DFT results

With transition-state theory on rev-vdW-DF2//r2SCAN+rVV10, we obtain for bis(acetylacetonato)dioxomolybdenum adsorbed on a full inhibitor layer of acetic acid (bound by AcOH → C2H3O* + O* + ½ H2; 3.9 per nm²), less one molecule per cell, on clean Mo(110) surface (1.54 nm² cell, gas at 10 Pa) (remark: not checked against measurements; with estimated vibrations) a base-10 logarithm of the equilibrium fractional coverage of the intact adsorbate at 250 °C, without reactions of 0.0.
With transition-state theory on optB88-vdW//r2SCAN+rVV10, we obtain for tricarbonyl(trimethylenemethane)ruthenium adsorbed on a full inhibitor layer of trimethoxy(propyl)silane (bound by Si(nPr)(OMe)3 → SiC5H13O2* + CH3O*; 1.7 per nm²), less one molecule per cell, on bare TiN(100) (1.78 nm² cell, gas at 10 Pa) (remark: not checked against measurements; with estimated vibrations) a base-10 logarithm of the equilibrium fractional coverage of the intact adsorbate at 250 °C, without reactions of -0.5.
Calculations on MoO2Cl2 adsorbed on a full inhibitor layer of acetic acid (bound by AcOH + OH* → C2H3O2* + H2O; 4.1 per nm²), less one molecule per cell, on amorphous TiO2 with 4.1 OH per nm² (1.46 nm² cell, gas at 10 Pa) with transition-state theory on ωB97M-V//r2SCAN+rVV10 (remark: not checked against measurements; one patch of a glass that a learned potential made; with estimated vibrations) yield a base-10 logarithm of the equilibrium fractional coverage of the intact adsorbate at 400 °C, without reactions of -6.5.
Calculations on bis(cyclopentadienyl)dihydridomolybdenum adsorbed on a full inhibitor layer of (dimethylamino)trimethylsilane (bound by SiMe3(NMe2) + H* → SiC3H9* + C2H7N; 2.8 per nm²), less one molecule per cell, on amorphous SiO2 with 4.1 OH/nm² (1.45 nm² cell, gas at 10 Pa) with transition-state theory on HSE06-D3(BJ)//r2SCAN+rVV10 (remark: not checked against measurements; one patch of a glass that a learned potential made; the slab has a lower form; with estimated vibrations) yield a base-10 logarithm of the equilibrium fractional coverage of the intact adsorbate at 250 °C, without reactions of -6.2.
With transition-state theory on r2SCAN+rVV10, we obtain for tetrakis(ethylmethylamido)hafnium adsorbed on a full inhibitor layer of pyridine (bound by pyridine → C5H4N* + ½ H2; 4.7 per nm²) on bare W(110) (1.48 nm² cell, gas at 10 Pa) (remark: not checked against measurements; with estimated vibrations) a base-10 logarithm of the equilibrium fractional coverage of the intact adsorbate at 250 °C, without reactions of -10.3.
With transition-state theory on HSE06-D3(BJ)//r2SCAN+rVV10, we obtain for Mo(CO)6 adsorbed on a full inhibitor layer of ethanethiol (bound by EtSH + OH* → C2H5S* + H2O; 4.5 per nm²), less one molecule per cell, on amorphous Al2O3 with 7.2 OH/nm² (1.11 nm² cell, gas at 10 Pa) (remark: not checked against measurements; one patch of a glass that a learned potential made; the slab has a lower form; with estimated vibrations) a base-10 logarithm of the equilibrium fractional coverage of the intact adsorbate at 250 °C, without reactions of -6.1.
With transition-state theory on r2SCAN+rVV10, we obtain for (cyclopentadienyl)trimethoxohafnium adsorbed on amorphous Si3N4 with 4.3 NH2 and 4.3 NH per nm² (1.16 nm² cell, gas at 10 Pa) (remark: not checked against measurements; one patch of a glass that a learned potential made; the slab has a lower form) a base-10 logarithm of the equilibrium fractional coverage of the intact adsorbate at 250 °C, without reactions of -7.1.
With transition-state theory on rev-vdW-DF2//r2SCAN+rVV10, we obtain for trimethylaluminium adsorbed on a full inhibitor layer of bis(dimethylamino)dimethylsilane (bound by SiMe2(NMe2)2 → SiC6H17N2* + ½ H2; 1.9 per nm²) on bare Ru(0001) (1.57 nm² cell, gas at 10 Pa) (remark: not checked against measurements; with estimated vibrations) a base-10 logarithm of the equilibrium fractional coverage of the intact adsorbate at 250 °C, without reactions of -4.9.
Calculations on bis(cyclopentadienyl)dimethylhafnium adsorbed on a full inhibitor layer of butanethiol (bound by BuSH + OH* → C4H9S* + H2O; 3.3 per nm²), less one molecule per cell, on amorphous HfO2 with 6.7 OH/nm² (1.19 nm² cell, gas at 10 Pa) with transition-state theory on ωB97M-V//r2SCAN+rVV10 (remark: not checked against measurements; one patch of a glass that a learned potential made; with estimated vibrations) yield a base-10 logarithm of the equilibrium fractional coverage of the intact adsorbate at 250 °C, without reactions of -5.7.
Calculations on MoCl5 adsorbed on a full inhibitor layer of pyridine (bound by pyridine → C5H4N* + ½ H2; 4.7 per nm²) on clean Cu(111) surface (1.48 nm² cell, gas at 10 Pa) with transition-state theory on rev-vdW-DF2//r2SCAN+rVV10 (remark: not checked against measurements; each molecule is taken to wait as the bound ion; the adsorbed precursor is ionized, so this holds only at about one per cell; with estimated vibrations) yield a base-10 logarithm of the equilibrium fractional coverage of the intact adsorbate at 400 °C, without reactions of 0.0.
With transition-state theory on optB88-vdW//r2SCAN+rVV10, we obtain for tricarbonyl(trimethylenemethane)ruthenium adsorbed on a full inhibitor layer of butylphosphonic acid (bound by BuPO3H2 + OH* → PC4H10O3* + H2O; 4.5 per nm²), less one molecule per cell, on hydroxylated (-111) surface of monoclinic ZrO2, with 4.5 bridging OH groups per nm² (1.33 nm² cell, gas at 10 Pa) (remark: not checked against measurements; the reference layer relaxed to a lower form; with estimated vibrations) a base-10 logarithm of the equilibrium fractional coverage of the intact adsorbate at 250 °C, without reactions of -7.1.